Computed values

(001) W2Cr surface (space group I4/mmm, No. 139), 13.7 Å slab | HSEsol (remark: doubtful: it includes the strain energy of another functional's geometry) | surface energy σ: 4.7 J m-2
PdSiS3 (space group C2/m, No. 12) | DFT-LDA | hole effective mass (harmonic mean over directions): 1.254 mₑ
SrAgZnSi2 (space group I-4m2, No. 119), point defect In_{Zn}, 1-in-5 replacement | r2SCAN meta-GGA | substitutional energy: 0.3 eV
TiPt2Ga (space group Pmmn, No. 59), point defect Ge_{Ga}, 1-in-8 replacement | SevenNet-l3i5 (machine-learned potential) | substitutional energy: 0.5 eV
Co3Cu2Al2 (space group R3m), (11-20) surface, 3.9 Å film | r2SCAN meta-GGA | vacuum work function: 4.2 eV
FrCrSe2, film with its surfaces parallel to the (11-20) planes, with a thickness of about 8 Å, orientation given in the ordered crystal's own axes | r2SCAN meta-GGA | highest spin magnetic moment among all atomic sites: 3.274 μ_B
HfSnPtS6, point defect Sb_{Pt} in a sheet, 1-in-4 replacement | GGA-PBEsol | substitutional energy: 0.8 eV
Ni4BC (space group I422, No. 97) | r2SCAN meta-GGA | mean atomic volume: 8 A^3/atom